DFT results

tetragonal PbTiO3 [No. 99], +3% uniaxial deformation along [001]; GLLB-SC; computed E_g^dir: 4.052 eV
PbHgS2 [No. 156]; DFT-r2SCAN (remark: doubtful: the gap is so narrow that the bands may be crossed or inverted); computed band gap: 0.11 eV
Sn2GeSiO8 [No. 82]; MACE-MPA-0 (machine-learned potential); C44: 27.33 GPa; Hill-averaged Poisson ratio: 0.382; isotropic aggregate V_P: 6.431 km/s; speed of sound (shear waves, polycrystal): 2.807 km/s; Θ_D (elastic): 432.1 K
YNbO4 [No. 119]; DFT-r2SCAN; directional harmonic mean hole mass ⟨1/m_h*⟩⁻¹: 2.789 m0
CdSnO3 [Pnma], +2.25% uniaxial strain along [010]; PET-OMat-S+D3(BJ) (machine-learned potential); volume: 12.6 Å3/atom
MnRu3 [No. 65]; WC; total magnetic moment per atom: 0.87 Bohr magnetons per atom
SnSTe, atomically thin sheet; DFT-PBE; mean nearest-neighbour (NN) spacing: 2.590 Å; thickness between the outermost atoms: 4.215 Å; unit-cell parameter a: 3.701 Å; lattice constant b: 22.04 Å; mean bond length between the Sn site and its 6 nearest neighbours: 2.948 Å
TiAl [No. 187]; DFT-PBEsol; lowest ω_opt(Γ) (< 0 if imaginary): 182.7 cm^-1
Ga5As2Sb3 [R3m], -3% uniaxial strain along [0001]; r²SCAN+D3(BJ); energy relative to the unstrained structure: 8.750 meV/atom; uniaxial stress (tension positive): -3.506 GPa
TaMoS4 [No. 187], ε_biax = -0.75% in the (0001) plane; PBEsol+SOC; DOS within ~0.2 eV of E_F: 0.369 states/eV per atom
ordered Al0.6In0.4N [No. 166]; DFT-PBE; E_form: -0.44 eV/atom
ZrSnS4, atomically thin sheet; rev-vdW-DF2; valence band maximum below the vacuum level: 6.70 eV
ordered Ga0.8Al0.2N [No. 166]; optB88-vdW; computed E_g^dir: 1.433 eV [measured: Ga0.8Al0.2N (alloy, P63mc): optical gap = 3.88 eV (film, n-type, on sapphire, from transmission cut-off near 320 nm, nominal composition, optical transmission)]
SrO2 [No. 139]; DFT-r2SCAN; bulk modulus B_0: 87 GPa
ordered Ta1.5Nb0.5O5 [No. 38]; DFT-PBE; computed band gap: 2.65 eV
cubic GaAs, +1% uniaxial deformation along [111]; GFN1-xTB (tight binding); lowest ω_opt(Γ) (< 0 if imaginary): 207.6 cm^-1